First-principles data

With BEEF-vdW, we obtain for NbPt [P4/mmm] a DOS near E_F (about ±0.2 eV) of 0.646 states/eV per atom, a mean Fermi speed of 5.876 10⁵ m/s, a G_VRH of 109.5 GPa, an E_VRH of 281.8 GPa, an elastic stiffness constant C11 of 403.8 GPa and an elastic stiffness constant C12 of 85.55 GPa.
Calculations on ZrN (zirconium mononitride) [P-62m] ((0001)-plane biaxial strain: +2.4%, cell clamped out of plane) with HSE (remark: without LO-TO splitting) yield an ω_max(Γ) of 650 cm-1.
With r2SCAN+SOC, we obtain for HfCuAl [Immm] (remark: doubtful: it includes the strain energy of another functional's geometry) a formation energy of -0.33 eV/atom.
With G0W0+BSE, we obtain for Mg2V2O7 (magnesium pyrovanadate) [C2/m] (remark: doubtful: the cells may differ in a second way, such as a distortion that only some of them made, so their differences needn't come from the stated change) a lowest direct exciton binding energy of 1.576 eV and an energy of the first bright exciton of 3.406 eV.
Calculations on TaVIr10 [C2/m] with DFT-LDA (remark: doubtful: it includes the strain energy of another functional's geometry) yield a formation energy of -0.36 eV/atom.
With GGA-PBEsol, we obtain for ordered In0.2Ga0.8P0.4As0.6 [R3m] ((0001)-plane biaxial strain: +2.4%, cell clamped out of plane) (remark: without LO-TO splitting) an ω_max(Γ) of 351 cm-1.
With r²SCAN, we obtain for HfW2C3 [P-3m1] a product of resistivity and electron mean free path along the c direction of 9.748 10⁻¹⁶ Ω m².
Calculations on TiSnO4 [I41/amd] (fixed HfSnO4 cell) with BEEF-vdW (remark: without LO-TO splitting) yield an ω_max(Γ) of 794 cm-1.
With r2SCAN+SOC, we obtain for Fr3CsPt2H4 [Amm2] (+3% biaxial strain in the (100) plane) an average volume per atom of 28.7 Å^3/atom.
Calculations on BaLaH5 [C2/c] with r²SCAN yield a formation energy of -0.58 eV/atom.
With rev-vdW-DF2, we obtain for InHSe [P-1] an average volume per atom of 25.3 Å^3/atom.
Calculations on BaIn2 [Fd-3m] with SevenNet-0 (machine-learned potential) yield a G_VRH of 9.54 GPa, an E_VRH of 25.82 GPa, an elastic stiffness constant C11 of 41.43 GPa, an elastic stiffness constant C12 of 23.44 GPa, an elastic stiffness constant C44 of 9.91 GPa and a Poisson's ratio ν_H in the Hill approximation of 0.354.
Calculations on KHI2 [I4/mcm] (biaxial ε_∥ = -1.5%, (001) plane) with GGA-PBEsol yield an energy relative to the unstrained structure of 1.423 meV/atom and an average in-plane stress (tensile positive) of -0.463 GPa.
Calculations on ordered ZnSe0.5Te0.5 [P3m1] with PBEsol+D3 yield a theoretical direct band gap of 0.550 eV. Experiment gives ZnSe0.5Te0.5 (alloy, F-43m) a band gap of 2.3 eV.
Calculations on AgAlGe [F-43m] with r²SCAN yield a formation energy of 0.15 eV/atom.
With HSE, we obtain for bcc metallic lead a theoretical E_g of 0.00 eV. When Pb (phase not stated) is measured, the band gap is 0 eV (a metal, no gap).
Calculations on Sn3GeS2Se6 [P3m1] (-2.4% uniaxial strain along [1-100]) with SevenNet-0+D3(BJ) (machine-learned potential) (remark: without LO-TO splitting) yield an ω_max(Γ) of 281 cm-1.
Calculations on HfPdCuIn [F-43m] (+3% biaxial strain in the (110) plane) with r2SCAN-L yield a DOS near E_F (about ±0.2 eV) of 0.415 states/eV per atom, a mean Fermi speed of 5.013 10⁵ m/s, an energy relative to the unstrained structure of 18.07 meV/atom and an average in-plane stress (tensile positive) of 5.662 GPa.
Calculations on TlGaAl3As5 [Imm2] with DFT-LDA yield a directionally averaged hole effective mass (harmonic mean) of 0.119 mₑ.
Calculations on W2TiC2Si [Cm] with BEEF-vdW (remark: doubtful: it includes the strain energy of another functional's geometry) yield a formation energy of 0.02 eV/atom.
With PBEsol+D3(BJ), we obtain for Cs3RbSe2 [P-4m2] a directionally averaged hole effective mass (harmonic mean) of 2.004 mₑ.
With PBE0, we obtain for HgGa4Sb4S [R3m] a theoretical direct band gap of 1.078 eV.
With HSE, we obtain for LaAl2Si2 [P-3m1] (+2% biaxial strain in the (0001) plane) a DOS near E_F (about ±0.2 eV) of 0.315 states/eV per atom, an energy relative to the unstrained structure of 7.000 meV/atom and an average in-plane stress (tensile positive) of 2.509 GPa.
Calculations on InGa4AlSb6 [P3m1] (ε_[11-20] = -1.5%, uniaxial) with r²SCAN yield a lowest optical-branch frequency at the BZ center (negative for an imaginary mode) of 28.06 cm-1.